Computed values

At the r²SCAN+SOC level, a V4Mo5(110) slab in I4/mmm (d_slab = 12.9 Å) shows a work function φ of 4.6 eV. According to r²SCAN+rVV10, neutral antisite barium on the lanthanum sublattice (BaLa) in BaLa2RuO6 in R-3 (relative to the pure elements, supercell of 40 atoms) (remark: doubtful: it includes the strain energy of another functional's geometry) has a formation enthalpy of 1.8 eV. At the r²SCAN+D3(BJ) level, In2Ga2Se3Te in P1 shows a computed widest gap in the density of states around E_F of 0.912 eV and a computed energy gap between occupied and unoccupied states of 0.912 eV. At the PET-OMat-S (machine-learned potential) level, Pt2NiCu5 in P-4m2 shows a modulus of rigidity (Hill average) of 63.26 GPa, an E_Hill of 169.6 GPa, an elastic constant C11 of 223.1 GPa, an elastic constant C12 of 155.4 GPa, an elastic constant C13 of 153.0 GPa and an elastic constant C33 of 226.0 GPa. According to r2SCAN meta-GGA, a neutral arsenic vacancy (VAs) (site 3 of 5) in Al7P2As5 in Cm (periodic cell with 42 atoms) has a computed widest gap in the density of states around E_F of 0.582 eV and a computed energy gap between occupied and unoccupied states of 0.508 eV. According to DFT (PBEsol), the (001) surface of scheelite-type CsTcO4 in I41/a (3.5 Å film) has an electron affinity (EA) of 3.5 eV. According to HSE06 hybrid DFT, a zinc substitutional on manganese (ZnMn) in SrMn2F6 in C2/m (1/8 substitution) (remark: not the ground state) has a computed widest gap in the density of states around E_F of 4.442 eV, a computed energy gap between occupied and unoccupied states of 4.442 eV, a net spin magnetic moment per cell of 35 μ_B and a largest single-site spin moment (m_max) of 4.404 μ_B. According to HSEsol, AgCu4AuSn2 in Amm2 has a DOS near E_F (about ±0.4 eV) of 0.215 states/eV per atom. According to HSE06 hybrid DFT, a (001) slab of manganese(IV) oxide (around 10 angstroms thick, outermost oxygen swapped out for sulfur) has a total magnetic moment per atom of 1.0 Bohr magnetons per atom. According to r2SCAN meta-GGA, SrFeO6I in P312 (remark: not the ground state) has an average volume per atom of 14 A^3/atom. At the HSE06 hybrid DFT level, a neutral selenium vacancy (VSe) in Fr3TeSe in P-6 (periodic cell with 30 atoms) shows a computed widest gap in the density of states around E_F of 2.016 eV and a computed energy gap between occupied and unoccupied states of 2.016 eV. At the DFT (PBEsol) level, NaLi5O6 in R32 shows a formation energy per atom of -1.3 eV/atom. According to r2SCAN meta-GGA, Zr5Ti3Se8 in Cm has a computed bandgap of 0.0 eV. According to BEEF-vdW, CoAu3Al6 in P3m1 has a DOS near E_F (about ±0.4 eV) of 0.271 states/eV per atom. At the r2SCAN meta-GGA level, a MgTl2SiTe4(100) slab in I-42m (d_slab = 4.2 Å) shows an ionization potential (IP) of 5.5 eV. According to HSE06 hybrid DFT, YNiSn in P-62m (remark: doubtful: it includes the strain energy of another functional's geometry) has a formation energy per atom of -0.8 eV/atom. At the DFT-LDA level, a neutral antimony vacancy (VSb) (next to 4 Ga) in Ga2Al3Sb5 in I-4m2 (periodic cell with 30 atoms) shows a computed energy gap between occupied and unoccupied states of 0.000 eV. According to DFT (PBEsol), a zirconium substitutional on hafnium (ZrHf) in HfNi2Cu in I4/mmm (1/8 substitution) has a DOS near E_F (about ±0.4 eV) of 0.403 states/eV per atom. According to r2SCAN meta-GGA, In3PAs2 in Imm2 has a cell parameter a of 4.271 Å, a b lattice parameter of 12.81 Å, a c of 6.038 Å, a crystal density of 5.278 g/cm^3, an average nearest-neighbor distance of 2.589 Å and a minimum nearest-neighbour distance of 2.561 Å. At the DFT (PBEsol) level, PtAuCuIn in I-4m2 shows a θ_D from the mean sound velocity of 215.8 K. According to mBEEF, a MnCo2(010) slab in Cmcm (d_slab = 12.7 Å) has a DOS near E_F (about ±0.2 eV) of 1.071 states/eV per atom, a spin polarization ratio near the Fermi energy of -40.73 % and a largest single-site spin moment (m_max) of 3.292 μ_B. According to r2SCAN meta-GGA, a Ba2Hf3O8(110) slab in C2/m (d_slab = 11.4 Å) has an average nearest-neighbor distance of 2.093 Å, a separation of the film's two opposite outermost atomic planes of 9.525 Å and a minimum nearest-neighbour distance of 1.888 Å. At the HSE06 hybrid DFT level, a ScCuOS(11-20) slab in R-3m (d_slab = 3.6 Å) shows an electron affinity (EA) of 3.2 eV. At the DFT (PBEsol) level, a Zr2NiP2(10-10) slab in P63/mmc (d_slab = 9.7 Å) shows a DOS near E_F (about ±0.2 eV) of 0.407 states/eV per atom. At the r2SCAN meta-GGA level, a cadmium substitutional on indium (CdIn) (site 3 of 3) in In3AlAs2Sb2 in Pm (1/12 substitution) shows a cell parameter a of 7.654 Å, a b lattice parameter of 4.383 Å, a c of 7.648 Å, a mean distance between the dopant and its 4 nearest neighbours of 2.706 Å and a change in cell volume per atom of -0.416 %. According to DFT (PBEsol), potassium iodide in Fm-3m has a max. Γ phonon freq. (computed cell) of 107.6 cm⁻¹. According to r²SCAN+D3(BJ)-ATM, Hf7TiC8 in P4/mmm has a DOS near E_F (about ±0.4 eV) of 0.127 states/eV per atom. At the DFT (PBEsol) level, a Cr3Rh4(100) slab in I4/mmm (d_slab = 3.9 Å) shows a work function φ of 4.5 eV. At the LAK level, Y2MoWAs6 in Pm shows a computed bandgap of 0.0 eV. At the r2SCAN meta-GGA level, YNbNi2Sn2 in R3m shows a cell parameter a of 4.321 Å and a c of 21.67 Å. At the HSE06 hybrid DFT level, a La3RuTe(010) slab in C2/m (d_slab = 6.5 Å) (remark: doubtful: it includes the strain energy of another functional's geometry) shows a surface energy γ of 0.8 J m-2. According to HSE12s, WAl5 in P6322 has a DOS near E_F (about ±0.4 eV) of 0.166 states/eV per atom.